Simulation summary

Calculations on a trigonal LiCuCl₂(11-20) slab in P3m1 (5.8 Å film) with PBEsol+D3(BJ) (remark: doubtful: it includes the strain energy of another functional's geometry) yield a surface formation energy of 0.36 J/m2.
Calculations on the (11-20) surface of MoSiC2 in P3m1 (4.6 Å film) with r2SCAN+rVV10 (remark: doubtful: it includes the strain energy of another functional's geometry) yield a surface formation energy of 2.26 J/m2.
With SevenNet-0 (machine-learned potential), we obtain for a hexagonal TaVN₂(11-20) slab in P-6m2 (7.2 Å film) a surface formation energy of 1.77 J/m2.
With PBE, we obtain for a rhombohedral ordered PbS₀.₈Te₀.₂(11-20) slab in R-3m (6.5 Å film) a surface formation energy of 0.48 J/m2.
With PBEsol, we obtain for the (100) surface of FeB-type TiSi in Pnma (6.5 Å film) (remark: doubtful: it includes the strain energy of another functional's geometry) a surface formation energy of 2.50 J/m2.
With revPBE, we obtain for the (11-20) surface of AuYS2 in P3m1 (11.0 Å film) (remark: doubtful: it includes the strain energy of another functional's geometry) a surface formation energy of 0.18 J/m2.
Calculations on a PbCl2-type BaF₂(010) slab (8.2 Å film) with PBE yield a surface formation energy of 0.42 J/m2. As measured, BaF2 (Fm-3m) has a surface energy of 0.28 J/m² (single crystal, solid-vapour).
With r²SCAN, we obtain for the (10-10) surface of NaBaP in P-62m (6.8 Å film) a surface formation energy of 0.66 J/m2.
With PBEsol, we obtain for a cubic LiMgPtSn(110) slab in F-43m (4.5 Å film) a surface formation energy of 0.95 J/m2.
With PBEsol, we obtain for the (101) surface of CuO in P42/mmc (5.0 Å film) a surface formation energy of 0.63 J/m2.
With PBE, we obtain for the (001) surface of rock-salt SnSe in Fm-3m (9.0 Å film) (remark: doubtful: it includes the strain energy of another functional's geometry) a surface formation energy of 0.28 J/m2.
With PBE, we obtain for the (001) surface of NiSb2 in Pnnm (9.7 Å film) a surface formation energy of 0.83 J/m2.
With PET-OMat-S (machine-learned potential), we obtain for a marcasite-type FeP₂(010) slab in Pnnm (11.2 Å film) a surface formation energy of 1.68 J/m2.
Calculations on the (110) surface of β-HgS in F-43m (8.3 Å film) with PET-MAD-S 1.6 (machine-learned potential) yield a surface formation energy of 0.22 J/m2.
With PBEsol, we obtain for the (110) surface of HfTiN2 in P4/mmm (8.8 Å film) a surface formation energy of 1.58 J/m2.
Calculations on the (010) surface of Tl2BiSbSe4 in C2/m (4.2 Å film) with LDA (remark: doubtful: it includes the strain energy of another functional's geometry) yield a surface formation energy of 0.33 J/m2.